Calculated properties

At the DFT-HSE06 level, Mg2Zn3Se5 [Imm2, no. 44] shows a V/N of 24.3 Å³/atom.
At the PET-OMat-S (machine-learned potential) level, TiCo2Si6 [P-3m1] shows a V/N of 14.1 Å³/atom.
At the rigid-ion Morse (force field) level, theta-Al2O3 (+3.6% uniaxial strain parallel to [100]) shows a ΔE vs. the undeformed cell of 5.418 meV per atom and a stress along the uniaxial loading direction (positive for tension) of 5.674 GPa.
According to DFT-r2SCAN, Sr2Au3AlGe4 [P-4m2, no. 115] has a heat of formation of -0.52 eV per atom.